According to DFT (PBEsol), a neutral vacant C site (Va_C) (site 2 of 2) in Zr₅NbC₆ (space group C2/m) (relative to the pure elements, supercell of 36 atoms) has an E_form of 0.9 eV.
According to DFT (r2SCAN), a neutral vacant Sb site (Va_Sb) in Cs₂AuSb (space group Cmcm) (cell size N_atoms = 32) has an average nearest-neighbor outward relaxation at the defect site of -0.322 Å and a max. displacement of host atoms of 0.493 Å.
At the SOGGA level, the (11-20) surface of Cd2Zn3Se5 (space group R3m) (4.1 Å film) shows an ionization potential (IP) of 5.8 eV.
At the DFT (r2SCAN) level, a (10-10) slab of Sc₄Ni₂ZnGa (space group R-3m) (3.9 Å thick layer) shows a calculated energy band gap of 0.0 eV.